compound & symmetry & case & method & remark & result \\
\hline
Cu3CdPd12S7 & R3m & - & DFT (r2SCAN) & - & mass per unit volume 8.31 g/cm³; E$_{hull}$ (compound itself excluded from the hull) 31 meV per atom; E$_{coh}$ 3.93 eV per atom; total density of states (TDOS) at E$_{F}$ 0.39 per eV per atom \\
K$_{6}$Bi$_{2}$O & C2/c, no. 15 & (111)-oriented surface & DFT (r2SCAN) & on (111), next to K and O & r2SCAN dissociative adsorption energy of H$_{2}$ (adjacent fragments) -1.10 eV \\
Ta6W5Pb2 & I4/mmm & - & DFT (r2SCAN) & - & calculated E$_{g}$ 0.00 eV \\
ZnGa$_{2}$SnN$_{4}$ & Cmc2$_{1}$, no. 36 & missing nitrogen atom (v$_{N}$) & the study of a defect in DD-RSH-CAM (on r2SCAN's structures) & - & energy distance from the anion vacancy's deepest charge transition level to the closer band edge with the DD-RSH-CAM hybrid functional 0.39 eV \\
PaAs & Fm$\bar{3}$m, no. 225 & (100)-oriented surface & DFT (r2SCAN) & - & vacuum work function 3.18 eV \\
As$_{4}$Se$_{3}$S$_{3}$ & Cm, no. 8 & - & r2SCAN+rVV10 & - & V/N 23.3 Å3/atom \\
Ag$_{2}$BeSiSe$_{4}$ & I$\bar{4}$, no. 82 & - & a search for surface states (r2SCAN+rVV10) & a learned potential puts a cut that couldn't be used 0.16 J/m² lower & calculated intrusion of filled surface bands into the bulk gap 0.00 eV; calculated energy depth to which empty surface states extend into the bandgap 0.00 eV \\
ZnAl$_{3}$SnAs$_{5}$ & C222, no. 21 & - & DFT (r2SCAN) & - & magnetic moment 0.00 Bohr magnetons per atom \\
LaReO$_{4}$(CO$_{3}$) & Pca2$_{1}$, no. 29 & - & r2SCAN+rVV10 & - & mass per unit volume 4.73 g/cm³; E$_{hull}$ (compound itself excluded from the hull) -55 meV per atom; E$_{coh}$ 6.30 eV per atom \\
MgZnAs$_{4}$ & F222, no. 22 & - & DFT (r2SCAN) & - & V/N 22.7 Å3/atom \\
K$_{2}$Rh$_{3}$Te$_{6}$ & C2/m, no. 12 & - & r2SCAN+rVV10 & - & V/N 29.7 Å3/atom \\
ThOs2P2 & Pnma & (113) surface & DFT (r2SCAN) & - & surface energy σ 1.66 J m-2 \\
MoZn$_{4}$In$_{7}$Sn$_{4}$Sb$_{16}$ & P$\bar{4}$, no. 81 & (101)-oriented surface & r2SCAN+rVV10 & - & surface energy σ 0.59 J m-2 \\
Mg$_{6}$Ta$_{10}$C$_{15}$ & Im$\bar{3}$m, no. 229 & - & DFT (r2SCAN) & the magnetic order is undecided & magnetic moment 0.03 Bohr magnetons per atom \\
ZrAuGa & P6$_{3}$mc, no. 186 & - & DFT (r2SCAN) & - & incompressibility 131 GPa \\
MgTi$_{3}$Zn$_{2}$Ga$_{10}$ & P4/mmm, no. 123 & - & DFT (r2SCAN) & - & V/N 15.5 Å3/atom \\